Simulation summary

Q: What does DFT-r2SCAN give for Rb3TlO3 (P21/c)?
A: The Bader volume averaged over Rb sites is 27.1 Å³, the Bader volume averaged over Tl sites is 21.3 Å³ and the Bader volume averaged over O sites is 19.3 Å³.